1. Al2Ga2SnAs2Se (space group C2): DFT (PBEsol) CBM effective mass 0.06 mₑ